Computed values

Crystal	Symmetry	Case	Theory	Result
Sn2Ge3Se5	Immm	+3% biaxial strain in the (001) plane, other dimensions held	DFT-r2SCAN	total energy per atom referenced to zero strain 17.13 meV atom⁻¹; mean biaxial stress (tension positive) 3.650 GPa
In2Ga2P3As	Pm	-0.75% biaxial strain in the (001) plane	optB88-vdW	total energy per atom referenced to zero strain 1.091 meV atom⁻¹; mean biaxial stress (tension positive) -0.961 GPa
Ti$_{3}$GeN$_{2}$	P6$_{3}$/mmc, #194	-2.25% isotropic strain within the (11-20) plane	MACE-MPA-0 (machine-learned potential)	total energy per atom referenced to zero strain 16.45 meV atom⁻¹; mean biaxial stress (tension positive) -10.21 GPa
Mg$_{2}$SiS$_{4}$	P-3m1, #164	[11-20] axis strained uniaxially by -1%	PET-OMat-S+D3(BJ) (machine-learned potential)	total energy per atom referenced to zero strain 0.413 meV atom⁻¹; uniaxial stress (tension positive) -0.690 GPa